r2SCAN gives Fe$_{2}$Rh [Pmma] a mean atomic volume of 12.9 Å^3/atom.

r2SCAN predicts that Mn$_{4}$GaGe [P2/m] has a net magnetization of 0.00 Bohr magnetons per atom.